Computed values

Task: estimate the transition-state theory on optB88-vdW//r²SCAN+rVV10 (no better than guessing on published processes) result for the initial uptake of tetrakis(dimethylamido)molybdenum with no inhibitor on Mo(110) (clean) vs. a-TiO₂ (4.1 OH nm⁻²) (precursor at 10 Pa) (remark: r2SCAN+rVV10 missed its lab check on sticking probabilities; first steps on ideal surfaces, not a film's selectivity; one patch of a glass that a learned potential made; this approach missed its lab check on selectivity; uptake on Mo(110) may be too high; uptake on TiO2 may be too high).
Answer: log10 of the uptake rate on Mo(110) over that on TiO2 (150 °C) 0.0, log10 of the uptake rate on Mo(110) over that on TiO2 (250 °C) 0.0 and log10 of the uptake rate on Mo(110) over that on TiO2 (350 °C) 0.0